DFT results

Crystal & System & Method & Remark & Thermodynamically stable charge state for all Fermi levels in the gap of amorphous In3GaZn2O8 [e] \\
\hline
V_O + F near the interface of a-Al2O3 on a-In3GaZn2O8 & 0.4 Å into the amorphous Al2O3 from interface 2 & hybrid DFT (HSE06) & one site in one model; shallow levels aren't counted; includes a wider rearrangement of the stack & 1 \\
complex of one oxygen vacancy and 2 hydrogen atoms near the a-HfO2/a-In3GaZn2O8 interface & 0.5 Å into the amorphous In3GaZn2O8 from interface 2 & hybrid DFT (HSE06) & one site in one model; shallow levels aren't counted; the passivant doesn't stay bonded at the defect; the defect moves or rebonds away from this site; its depth differs with its charge & 4 \\